compound & system & functional & DOS within ~0.2 eV of E$_F$ [states/eV per atom] & strain energy [meV atom⁻¹] & average in-plane stress (tensile positive) [GPa] \\
\hline
cubic perovskite lanthanum titanium trioxide & (001)-plane biaxial strain: +1.2% & r2SCAN meta-GGA & 0.416 & 3.246 & 3.897 \\